Computed values

| Crystal | Symmetry | Case | Method | Formation energy from the elements [eV per atom] |
|---|---|---|---|---|
| Fe5Nb2Zr | R-3m, rhombohedral | - | r²SCAN | -0.01 |
| Al2Si2Zn | Cmcm, orthorhombic | - | r²SCAN | 0.04 |
| Rh2RuTe6 | C2/m | - | r2SCAN+rVV10 | -0.45 |
| SrMnBi2 | I4/mmm | - | r²SCAN | -0.59 |
| F4NiV | P2/c, monoclinic | - | r2SCAN+U | -2.65 |
| CsFeSe2 | C2/c, monoclinic | - | r2SCAN+rVV10 | -0.97 |
| BNiTa | Pnma, orthorhombic | - | GGA-PBEsol | -0.69 |
| LaN5Sr3W | P21/c, monoclinic | - | r²SCAN | -1.22 |
| CP2Sr2Y2 | Cc, monoclinic | - | r²SCAN | -0.93 |
| AgF2MoO4P | I-4, tetragonal | - | r2SCAN+rVV10 | -2.12 |
| GaSbSe5Sn | P21/m, monoclinic | - | r2SCAN+rVV10 | -0.43 |
| Al2Co13Y3 | Cmmm, orthorhombic | - | r²SCAN | -0.18 |
| Fr5Sr3PtBi3 | Pmn21 | - | r2SCAN+rVV10 | -0.66 |
| HfMnSn2 | Cm, monoclinic | - | r²SCAN | -0.16 |
| BaCoInO4 | P1, triclinic | - | r2SCAN+U | -1.97 |
| MgPO4 | P-1 | no spin | r2SCAN+U | -2.53 |